Task: estimate the r2SCAN+rVV10//rev-vdW-DF2 result for the loss of one Br atom from adsorbed SiH3Br to the Mo(110) surface, leaving SiH3* and Br* (remark: not checked against measurements).
Answer: reaction energy (each species adsorbed separately) -1.26 eV

Q: What does rev-vdW-DF2 give for the reaction Ru(PhEt)(chd)* → Ru(cyclo[C(CHCH3)CHCHCHCHCH])(chd)* + H* on Ru(10-11) (PhEt: ethylbenzene, chd: 1,3-cyclohexadiene) (remark: this method puts whole depositions too far uphill)?
A: The reaction energy (each species adsorbed separately) is -3.48 eV.

Task: estimate the RPBE//rev-vdW-DF2 result for breakdown of Rh(CO)4* into Rh(CO)3* and CO* on an Rh(111) surface carrying a preadsorbed O layer of 4.0 atoms per nm² (in-plane cell area 1.01 nm²) (remark: this method puts whole depositions too far uphill; a ligand is bound by another atom than usual; the layer rearranges into a higher form than its reference, and a lower one may exist; the search may have missed a lower arrangement of the layer).
Answer: reaction energy (each species adsorbed separately) -0.35 eV

Q: What does r2SCAN+rVV10 give for the reaction N-H* + N-SiCl3* → (N)2SiCl2* + HCl (later ligand exchange; following N-H* + SiCl4 → N-SiCl3* + HCl; the grafted Si is bonded to one NH of the surface) on β-Si3N4(0001) with 6.0 NH2 and 6.0 NH per nm² (1.50 nm² cell) (remark: not checked against measurements)?
A: The reaction energy (to the separated products) is 1.23 eV, the reaction energy (to the adsorbed products, before desorption) is 0.32 eV and the desorption energy of the gaseous product is 0.90 eV.

Q: What does rev-vdW-DF2//r2SCAN+rVV10 give for the reaction OH* + aniline → NHPh* + H2O on (101) surface of α-cristobalite SiO2 with 4.9 single Si-OH groups per nm² (A = 1.63 nm² per cell) (remark: not checked against measurements)?
A: The reaction energy (from the separated reactants to the adsorbed products) is 0.08 eV, the reaction energy (from the separated reactants to the separated products) is 0.67 eV, the reaction energy (from the separated reactants to the separated products, with the surface annealed) is 0.16 eV and the desorption energy of the gaseous product is 0.59 eV.

Q: What does RPBE//rev-vdW-DF2 give for *SiBrI → *SiBr + *I on t-MoSi2(112) (tetragonal phase, Si-terminated) (remark: not checked against measurements; the surface itself rearranges)?
A: The reaction energy (each species adsorbed separately) is -0.44 eV.

Q: What does HSE06-D3(BJ)//r2SCAN+rVV10 give for the reaction BH3(g) → BH2* + H* (dissociative adsorption) at two neighbouring top atoms (bare Si and bare Si) on otherwise H-covered 4H-SiC(0001) (A = 0.98 nm² per surface cell) (remark: not checked against measurements; its electronic state is in doubt)?
A: The reaction energy (from the separated reactants to the product) is -3.09 eV.

Q: What does PBE0-D3(BJ) on r2SCAN+rVV10 geometries give for the reaction Si-N + HF → Si-F + H-N of one molecule with one Si-N bond in amorphous SiBCN with 8 at.% H (Si28B24N54C8H10 model) (one representative 1.67 Å bond, attacked Si coordinated by 3 N and 1 C, leaving N by 3 Si at 124° and 140° to that bond) (remark: the same calculation in r2SCAN+rVV10 missed its lab check on reaction energies; the glass is a bond-switching model; other bonds change too; this glass's gap and easiest reactions may be those of defects; the molecule falls apart with no barrier; the attacked bond doesn't fully break)?
A: The reaction energy (from the free gas and the empty glass, negative if favourable) is 0.11 eV.

Task: estimate the RPBE//rev-vdW-DF2 result for the reaction Ti(N(CH3)2)2Cl2* + H* → Ti(N(CH3)2)Cl2* + HN(CH3)2* on N/Ti-terminated TiN(100) (remark: this method puts whole depositions too far uphill).
Answer: reaction energy (each species adsorbed separately) 0.02 eV

Q: What does rev-vdW-DF2//r2SCAN+rVV10 give for the reaction AcOH → OAc* + H* (by O-H scission, with further changes of bonds; AcOH = acetic acid) on bare C54-TiSi2(001) (1.57 nm² cell) (remark: not checked against measurements; other bonds change too; the slab has a lower form)?
A: The reaction energy (from the separated reactants to the adsorbed products) is -2.58 eV.

Q: What does r2SCAN+rVV10//rev-vdW-DF2 give for the loss of one H atom from adsorbed IrH(PF3) to the Ir(111) surface, leaving Ir(PF3)* and H* (remark: this method puts whole depositions too far uphill)?
A: The reaction energy (each species adsorbed separately) is 0.13 eV.

Q: What does rev-vdW-DF2 give for the reaction Hf(cyclo[CCHCHCHCH])* → Hf* + cyclo[CCHCHCHCH]* on Hf/N-terminated HfN(100) (remark: this method puts whole depositions too far uphill; the program warned about an electronic state)?
A: The reaction energy (each species adsorbed separately) is 1.50 eV.

Q: What does optB88-vdW//rev-vdW-DF2 give for CH3Cl* ⟶ CH3* + Cl* at the Si-terminated (011) facet of PtSi (lattice constants b < a < c) (remark: not checked against measurements)?
A: The reaction energy (each species adsorbed separately) is -2.63 eV.

Q: What does RPBE//rev-vdW-DF2 give for Al(N(CH3)2)2(ad) + IrF6(ad) → Al(N(CH3)2)2F(ad) + IrF5(ad) on IrAl(110) (Al/Ir-terminated) (remark: this method puts whole depositions too far uphill; the surface itself rearranges)?
A: The reaction energy (each species adsorbed separately) is -3.05 eV.

Q: What does optB88-vdW//rev-vdW-DF2 give for the loss of one H atom from adsorbed H2O to the W(110) surface, leaving OH* and H* (remark: not checked against measurements)?
A: The reaction energy (each species adsorbed separately) is -1.30 eV.